Task: estimate the PBEsol+DMFT at 600 K result for dolomite-type LuCr(BO$_3$)$_2$ (double counting: following, kelvin: 600).
Answer: average long-lived magnetic moment of the Cr atoms from DMFT 3.0 μ_B